compound; case; theory; remark; O 1s binding energy shift without final-state effects, relative to the O average in the defect-free film [eV]
amorphous InGaZnO4 (cooled at 270 K/ps); O atom (neighbours In at 2.03 Å (which has 5 O), In at 2.15 Å (5 O), In at 2.28 Å (6 O)), defect-free, quenched sample 8; DFT (r2SCAN); "not checked against measurements; a learned potential made the glass"; -0.04